Formula  System  Theory  Remark  Result
α-cristobalite SiO₂(101) surface with 4.9 single silanol groups per nm²  C atom (in C4H12NOSi; bonded to 3 H and O) of the adsorbed product of the step O-SiMe2(NMe2)* + N2O → O-SiMe(NMe2)(OMe)* + N2 (earlier: SiMe2(NMe2)2 binds at O-H and loses NMe2 as HNMe2), surface concentration Γ = 0.61 nm⁻²  r2SCAN+rVV10  the product may have lower forms  bond length C-H 1.09 Å; bond length C-O 1.44 Å; height above the adsorbate-free surface's top heavy atom 1.3 Å
bare RuAl (110) substrate  C atom (bonded to H and 2 C; one of 4 alike) of intact adsorbed MgCp2, surface concentration Γ = 1.00 nm⁻²  r2SCAN+rVV10  partly dissociated, with a bond stretched by over 18%; at best metastable, as a reacted form is lower  bond length C-H 1.08 Å; shortest bond length C-C 1.39 Å; longest bond length C-C 1.46 Å; height above the adsorbate-free surface's top heavy atom 2.8 Å